Crystal; Symmetry; Case; Method; Remark; Result
Pt2SnBi intermetallic; P-6m2; -; r2SCAN; -; "D(E) averaged from about 0.2 eV below to about 0.2 eV above EF 0.374 states/eV per atom; mean Fermi velocity ⟨vF⟩ 9.007 10⁵ m/s"
TaNbWMo intermetallic; F-43m; (110) surface, d_slab = 9.1 Å; rMS-RPBEl; -; D(E) averaged from about 0.2 eV below to about 0.2 eV above EF 0.877 states/eV per atom
Sc5Co2In4 intermetallic; Pbam; (100) surface, d_slab = 11.2 Å; LDA; -; D(E) averaged from about 0.2 eV below to about 0.2 eV above EF 0.716 states/eV per atom
rubidium cobalt selenide (RbCo2Se2); I4/mmm; (101) surface, d_slab = 3.7 Å; r2SCAN; -; "D(E) averaged from about 0.2 eV below to about 0.2 eV above EF 0.282 states/eV per atom; near-EF spin polarization -51.01 %; largest on-site spin moment 1.924 Bohr magnetons"
zirconium titanium antimonide (ZrTi6Sb6); P6/mmm; (10-11) surface, d_slab = 12.9 Å; optB88-vdW; -; D(E) averaged from about 0.2 eV below to about 0.2 eV above EF 0.718 states/eV per atom
ScZr8; P6/mmm; (10-10) surface, 7.4 Å film; HSE12; -; D(E) averaged from about 0.2 eV below to about 0.2 eV above EF 1.042 states/eV per atom
Y3AuZn2 intermetallic; P-3m1; (11-20) surface, d_slab = 10.0 Å; mBEEF; -; D(E) averaged from about 0.2 eV below to about 0.2 eV above EF 0.685 states/eV per atom
Ti4C2PSe; P-6m2; (11-20) surface, 8.0 Å film; LDA; -; D(E) averaged from about 0.2 eV below to about 0.2 eV above EF 0.476 states/eV per atom
MoIrAl intermetallic; -; film, in (001) orientation,, ~11 Å slab cut parallel to {10-10} of the hexagonal parent structure, with Ge occupying the outermost Al sites; PBEsol; -; D(E) averaged from about 0.2 eV below to about 0.2 eV above EF 0.502 states/eV per atom
barium silver oxide (Ba2AgO4); I4/mmm; (100) surface, d_slab = 10.3 Å; LDA; -; D(E) averaged from about 0.2 eV below to about 0.2 eV above EF 0.776 states/eV per atom
HgSnBi2 intermetallic; R-3m; (11-20) surface, d_slab = 4.4 Å; optB86b-vdW; -; D(E) averaged from about 0.2 eV below to about 0.2 eV above EF 0.183 states/eV per atom
Hf2Au2In intermetallic; P42/mnm; (100) surface, d_slab = 11.2 Å; PBEsol; -; D(E) averaged from about 0.2 eV below to about 0.2 eV above EF 0.797 states/eV per atom
Ta2Pd; Fmmm; (110) surface, 13.8 Å film; PBEsol; -; D(E) averaged from about 0.2 eV below to about 0.2 eV above EF 0.825 states/eV per atom
ZnSnSbBi; R3m; -; EV93; -; "D(E) averaged from about 0.2 eV below to about 0.2 eV above EF 0.167 states/eV per atom; mean Fermi velocity ⟨vF⟩ 5.116 10⁵ m/s"
LaAu3Al3 intermetallic; Pmmn; (010) surface, d_slab = 10.6 Å; PBEsol; -; D(E) averaged from about 0.2 eV below to about 0.2 eV above EF 0.506 states/eV per atom
Cr2Mn intermetallic; P-3m1; (0001) surface, d_slab = 12.2 Å; BLYP; doubtful; D(E) averaged from about 0.2 eV below to about 0.2 eV above EF 1.381 states/eV per atom